DFT results

Fe3Li2O8Sb in P6_3mc / r2SCAN+U / mean Bader basin volume (Li) 3.0 Å³ / mean Bader basin volume (Fe) 7.6 Å³ / mean Bader basin volume (Sb) 9.3 Å³ / mean Bader basin volume (O) 13.6 Å³
Ca4PdSn8 in Pmm2 / DFT-r2SCAN / mean Bader basin volume (Ca) 15.0 Å³ / mean Bader basin volume (Pd) 24.9 Å³ / mean Bader basin volume (Sn) 33.1 Å³
S4Ti5 in I4/m / DFT-r2SCAN / reflectance (450 nm) 46 % / reflectance (550 nm) 50 % / reflectance (633 nm) 49 % / reflectance (650 nm) 49 %
C5H4N4O in C2/c / r2SCAN+rVV10 / hole mass (along b) 3.2 m_e / hole mass (at 17° from c) 16 m_e / hole mass (at 17° from the normal to the bc plane) 22 m_e
Ca2N2Ni in C2/m / DFT-r2SCAN / mean Bader basin volume (Ca) 13.3 Å³ / mean Bader basin volume (Ni) 16.7 Å³ / mean Bader basin volume (N) 16.0 Å³
Co2F8NaNi in Cmmm / DFT-HSE06 / sizes of the largest moments within atomic spheres (Co) 2.94 μB / sizes of the largest moments within atomic spheres (Ni) 1.75 μB / sizes of the largest moments within atomic spheres (F) 0.13 μB
InNbO6Sr2 in Fm-3m / DFT-HSE06 / calculated least direct gap 5.25 eV / calculated band gap with spin-orbit coupling 5.23 eV
Rh2Sr2Zn in Immm / DFT-r2SCAN / colour CIELAB (L*) 74 / colour CIELAB (a*) 1 / colour CIELAB (b*) 3 / colour CIELAB (C*) 4